crystal & case & theory & remark & result \\
\hline
amorphous InGaZnO_x (In/Ga/Zn molar ratio 2/3/1) & H that isn't a hydroxyl's at an O vacancy holding one H (charge 0; with one electron trapped on metals) & HSE06 on r2SCAN geometries & not checked against measurements; a learned potential made the glass; such forms are almost never the stable ones; some sites may ionize in a larger cell; some sites aren't minima in HSE06; some sites have a separate and much higher structure than the next lower charge's & isotropic ¹H hyperfine coupling (mean over the 8 sites where it's bonded to 1 In and 1 Ga) 63 MHz; isotropic ¹H hyperfine coupling (mean over the 3 sites where it's bonded to 1 In and 1 Zn) 106 MHz \\
O vacancy with extra NH, near the a-Al$_{2}$O$_{3}$/a-InGaZnO$_{4}$ interface & 1.5 Å into the amorphous InGaZnO4 from interface 1 & r²SCAN & one site in one model; the glass itself may hold the carrier; the passivant doesn't stay bonded at the defect; includes a wider rearrangement of the stack; an unsure charge correction; the same calculation in HSE06 missed its lab check & transition level above valence band of amorphous InGaZnO4 (+6/+5) 0.65 eV; transition level above valence band of amorphous InGaZnO4 (+5/+2) 0.81 eV \\